DFT results

We ran r2SCAN meta-GGA on monoclinic AtRuSi (space group P21/c, No. 14) and found that its formation energy per atom is -0.05 eV per atom. We ran GGA-PBE on Gd2ScCu (space group I4/mmm) and found that its formation energy per atom is 0.11 eV per atom. When LuInIr2S6 (space group R3) is calculated with r2SCAN meta-GGA, the formation energy per atom is -0.91 eV per atom. When monoclinic O4SiYb2 (space group C2/m, No. 12) is calculated with r2SCAN meta-GGA, the formation energy per atom is -3.20 eV per atom.